formula  space group  theory  mean atomic volume [Å3/atom]
Pd3Cu3Al2  Pn-3m  DFT (r2SCAN)  13.3